DFT-PBEsol gives rhombohedral lanthanum gallate in R-3c, No. 167 ((0001) plane strained biaxially by +2.4%) a static dielectric constant ε_0 of 37.1. Measurements on unstrained LaGaO3 (perovskite, Pnma) find a static permittivity of 25 (298 K).
DFT-PBEsol gives Au2CdGeTe4 in I-42m, No. 121 (constrained to the Au2CdSiTe4 lattice) (remark: without LO-TO splitting) a highest-frequency Γ mode without LO–TO splitting of 213 1/cm.